HSE06 gives Al₂InN₃ (space group Cmc2₁) a complexity factor of the electrons in HSE06 of 1, an electron mass in HSE06, in the lightest direction of 0.28 mₑ, an electron mass in HSE06, in the heaviest direction of 0.30 mₑ, a least vertical distance from the electrons' band to the next, near its edge, in HSE06 of 2.37 eV, an assured complexity factor of the electrons in HSE06 of 1 and an assured density-of-states mass of the electrons in HSE06 of 0.28 mₑ.

r2SCAN+rVV10 with HSE06 band edges gives an orthorhombic YF₃(010)/orthorhombic KO(010) junction, fit 3 a valence offset (film less substrate) of -5.13 eV and a conduction offset (film less substrate) of 0.951 eV.

r2SCAN+rVV10 with HSE06 band edges gives cubic Cs₂TeBr₆(111) contacted by cubic Co₂MnGe(111) (remark: this method failed a lab check: a barrier's change between two metals on one substrate) an electron barrier of 0.507 eV and a hole barrier of 1.93 eV.

r2SCAN+rVV10 with HSE06 band edges predicts that Cmcm ScSi(010) on F-43m InSb(110) (remark: this method failed a lab check: a barrier's change between two metals on one substrate) has an electron barrier of 0.00765 eV and a hole barrier of 0.0811 eV.

r2SCAN+rVV10 gives cubic Al(110) on top of orthorhombic Ag₃PSe₄(010) a shortest distance across of 2.37 Å and an interface dipole of -0.871 eV.

r2SCAN+rVV10 predicts that bilayer RhTe2 has a normal stiffness of 124 GPa/nm, a shear stiffness of 40.6 GPa/nm and a gap between the layers' outermost nuclei of 2.70 Å.

HSE06 with spin-orbit coupling where it matters, averaged at 300 K predicts that chalcopyrite MgSiAs₂ (space group I4̄2d) has a mean hole mass in HSE06 of 0.38 mₑ.

r2SCAN+rVV10 with HSE06 band edges gives a cubic NaCl(100)/cubic Cu₃VS₄(100) junction a valence offset (film less substrate) of -2.60 eV and a conduction offset (film less substrate) of 2.08 eV.

HSE06 predicts that CdBaPF (space group P4/nmm) has a computed band gap of 1.9 eV.

r2SCAN+rVV10 with HSE06 band edges predicts that cubic Mg₂Si(111) contacted by tetragonal NbAs(103) (remark: this method failed a lab check: a barrier's change between two metals on one substrate) has an electron barrier of 0.309 eV and a hole barrier of 0.229 eV.

r2SCAN+rVV10 gives Ir(111) bonded to TiN(110) a work of separation of 4.13 J/m², a work of adhesion (at most twice the metal's surface energy) of 4.13 J/m², a contact angle of 65.2 degrees and a spacing of 2.09 Å.

HSE06 with r2SCAN's spin-orbit shift gives the 2D heterostructure CdBr₂/HfSSe a computed lower sheet's gap of 1.41 eV and a computed upper sheet's gap of 4.38 eV.

r2SCAN+rVV10 predicts that orthorhombic Sr₃Sn₂O₇(100) on top of cubic GaAs(110), fit 2 has a work of separation of 0.467 J/m², a shortest distance across of 1.91 Å and an interface dipole of -1.99 eV.

r2SCAN+rVV10 gives monoclinic ZnWO₄(010) on top of orthorhombic ScAlN₂(010) [wurtzite (10-10)], fit 2 a work of separation of 1.27 J/m², a shortest distance across of 1.92 Å and an interface dipole of 0.876 eV.

HSE06 + SOC predicts that GaN/In0.0625Al0.4375Ga0.5N on GaN(0001) has an electron barrier from the first layer into the second of 0.317 eV, a computed first layer's gap of 3.22 eV and a computed second layer's gap of 3.83 eV.

r2SCAN+rVV10 with HSE06 band edges predicts that a monoclinic Nb₂O₅(001)/orthorhombic Cs₂P₃(001) junction has a valence offset (film less substrate) of -3.69 eV and a conduction offset (film less substrate) of -0.970 eV.